| Crystal | Space group | Method | Result | lab value |
|---|---|---|---|---|
| sinkankasite MnAl(HPO₄)₂(OH)·6H₂O | - | r2SCAN+U+rVV10 | 45 component of the elastic stiffness tensor in Voigt notation 1.6 GPa; 46 component of the elastic stiffness tensor in Voigt notation 5.0 GPa; 56 component of the elastic stiffness tensor in Voigt notation -4.7 GPa | - |
| hexagonal Nd₅Co₂₁B₄ | P6/mmm, no. 191 | DFT-r2SCAN | average Bader charge of Nd 1.45 e; average Bader charge of Co -0.25 e; average Bader charge of B -0.52 e | - |
| monoclinic Hf₄Fe₂In₅ | P2/m, no. 10 | DFT-r2SCAN | shear modulus 59.8 GPa; Young's modulus 149 GPa; Poisson's ratio (μ) 0.25; calculated density 10.5 g/cm^3; incompressibility K 98.7 GPa; universal anisotropy factor A_U 0.28 | - |
| monoclinic C₁₃H₁₆O₃Si | Cc, no. 9 | r2SCAN+rVV10 | NN H–C separation 1.08 angstrom; NN C–O separation 1.21 angstrom; nearest-neighbour spacing d(C–C) 1.35 angstrom; NN Si–C separation 1.87 angstrom | - |
| A-type cerium(III) oxide | - | r2SCAN+U | energy above the convex hull 24 meV/atom; calculated density 6.87 g/cm^3 | density = 6.86 g/cm³ (hexagonal, 298 K) |
| rhombohedral Sc₃CF₃ | R3̄, no. 148 | r2SCAN+rVV10 | interband part of Im ε(ω) at a photon energy of 0.5 eV 13; interband part of Im ε(ω) at a photon energy of 0.75 eV 0.76; interband part of Im ε(ω) at a photon energy of 1 eV 3.1; interband part of Im ε(ω) at a photon energy of 1.25 eV 7.2; interband part of Im ε(ω) at a photon energy of 1.5 eV 7.2; interband part of Im ε(ω) at a photon energy of 2 eV 2.2 | - |
| triclinic Li₂V₃O₆ | P1, no. 1 | r2SCAN+U | electron DOS effective mass 21 m₀; conduction-band effective DOS at 300 K 2.4e+21 cm⁻³; energy offset of the next same-spin conduction band 0.06 eV; hole eff. mass 5.1 m₀; m_dh* 7.5 m₀; hole effective density of states (Nv) at 300 K 5.2e+20 cm⁻³ | - |
| tetragonal TiNb₂Zn | P4mm, no. 99 | DFT-r2SCAN | titanium 3d occupation number per atom 3.0; occupied Ti 3d band centre relative to E_F -1.24 eV; niobium 4d occupation number per atom 4.5; occupied Nb 4d band centre relative to E_F -1.69 eV; zinc 3d occupation number per atom 9.9; occupied Zn 3d band centre relative to E_F -7.14 eV | - |